HSE06+D3(BJ) predicts that hexagonal NbTe₂ (space group P6̄m2) (under uniaxial strain of -2% in the [11̄00] direction) has a N(E) within ~0.4 eV of EF of 0.586 states/eV per atom, a strain energy of 3.715 meV atom⁻¹ and a uniaxial normal stress (compression negative) of -2.498 GPa.
rev-vdW-DF2 predicts that trigonal Sn₂PtS₆ (space group P3̄m1) has a bulk modulus of 40 GPa.
PET-MAD-S 1.6 (machine-learned potential) gives Mo4GaPbC2 (space group P-6m2) (remark: without LO-TO splitting) a highest-frequency Γ mode without LO–TO splitting of 579 1/cm.
DFT-PBEsol gives Sr2Mg2SiGe (space group Ima2) an E_f of -0.50 eV atom⁻¹.